Computed values

compound	space group	method	result
Ca2ScPt4Si3	P-4m2	DFT-r2SCAN	atomic volume 18.3 Å³/atom
TlBiMn2Cl8	P-1	r²SCAN+U+rVV10	valence-band separation Ev1 − Ev2 within the VBM spin channel 0.01 eV
Ba2Pd4GaAs3	P-4m2	DFT-r2SCAN	Im ε_inter at ħω = 3 eV 5.9; Im ε_inter at ħω = 5 eV 6.5
Ba8Ag	I4/mmm	DFT-r2SCAN	g(EF) 0.75 per eV per atom
Y8GeSi3Se4	R-3m	DFT-r2SCAN	CIELAB lightness 65; CIELAB a* 2; yellowness (b*) 3; CIE 1976 a,b chroma 4
NiAl2Se4	R-3m	r²SCAN+rVV10	absolute value of eQV_zz/h at the aluminum nucleus 8.23 MHz; highest ν_NQR(Al) 2.47 MHz
Na2BiNpO6	P2_1/c	r²SCAN shifted to the HSE06 gap+SOC	principal refractive index at 589 nm (axis inclined 62° to c) 2.59; index of refraction along b at a wavelength of 589 nm 2.61; 589 nm refractive index along an indicatrix axis inclined at 27° to a 2.71
Mn2FeGeN	P4/mmm	DFT-r2SCAN	ħω_p 3.76 eV; √⟨v_F²⟩ 4.46 ×10⁵ m/s; product of electrical resistivity ρ and carrier mean free path λ 16.7 ×10⁻¹⁶ Ω m²; smallest principal plasma frequency 3.72 eV; maximum plasma frequency 3.78 eV; figure of merit ρλ along the optimal transport axis 16.5 ×10⁻¹⁶ Ω m²